Calculated properties

1. TiTaNbAl9 in Fmm2, neutral Al vacancy (next to 8 Al, 2 Ta and 2 Ti), 36-atom cell, from the pure elements: GGA-PBE formation energy 2.53 eV
2. gamma-NaFeO2, neutral interstitial Li, 32-atom host supercell, chemical potentials taken from the elemental phases: GGA-PBEsol formation energy -0.61 eV
3. KAuF4 in No. 140, neutral F interstitial, 24-atom host supercell, chemical potentials taken from the elemental phases: GGA-PBE formation energy 0.36 eV
4. Sc2PbSnO6 in R3, neutral H interstitial, 30-atom cell, from the pure elements: DFT-LDA (remark: doubtful: it includes the strain energy of another functional's geometry) formation energy 0.53 eV
5. ordered Sn0.25Ge0.75 in No. 186, neutral Ge monovacancy (next to 3 Ge and 1 Sn), 32-atom supercell, Ge-rich conditions: GGA-PBEsol (remark: doubtful: it includes the strain energy of another functional's geometry) formation energy 2.04 eV
6. CdSe in No. 36, neutral Cd interstitial, 32-atom supercell at -0.8% equibiaxial strain parallel to (11-20), Cd-rich growth conditions: GGA-PBE (remark: doubtful: it includes the strain energy of another functional's geometry) formation energy 2.11 eV
7. Pt3Al in P4/mbm, neutral Pt vacancy (site 2 of 3), 32-atom cell, Pt-rich: MACE-MPA-0 (machine-learned potential) formation energy 1.51 eV
8. IrCo2NiAl4 in No. 25, neutral Co on the Ni site, 32-atom host supercell, chemical potentials taken from the elemental phases: MACE-MPA-0 (machine-learned potential) formation energy 0.15 eV
9. Na3VO4 in No. 121, neutral O monovacancy, 32-atom host supercell, chemical potentials taken from the elemental phases: r2SCAN meta-GGA (remark: doubtful: it includes the strain energy of another functional's geometry) formation energy 5.30 eV
10. BeZn2S2Te in Imm2, neutral Zn vacancy (next to 4 S), 30-atom cell, from the pure elements: PET-MAD-S 1.6+D3(BJ) (machine-learned potential) formation energy 2.80 eV
11. Sn3Si2 in Cm, neutral Sn vacancy (site 1 of 6), 30-atom cell, Si-rich: GGA-PBEsol formation energy 2.60 eV
12. HfSSe in No. 10, neutral S on the Se site, 24-atom host supercell, chemical potentials taken from the elemental phases: GGA-PBE (remark: doubtful: it includes the strain energy of another functional's geometry) formation energy -0.48 eV
13. ordered AlSb0.5P0.1As0.4 in No. 1, neutral P on the As site (site 4 of 4), 40-atom host supercell, chemical potentials taken from the elemental phases: SevenNet-0 (machine-learned potential) formation energy -0.10 eV
14. InGaAlP3 in No. 156, neutral Al interstitial, 24-atom host supercell, chemical potentials taken from the elemental phases: SCAN (remark: doubtful: it includes the strain energy of another functional's geometry) formation energy 3.39 eV
15. In2GaTe2Se in No. 156, neutral In monovacancy (next to 6 Te), 24-atom host supercell, chemical potentials taken from the elemental phases: DFT-LDA (remark: doubtful: it includes the strain energy of another functional's geometry) formation energy 0.60 eV
16. wurtzite CdTe in P63mc, neutral Cd vacancy, 36-atom cell, Te-rich: PBE+D3(BJ) (remark: doubtful: it includes the strain energy of another functional's geometry) formation energy 1.63 eV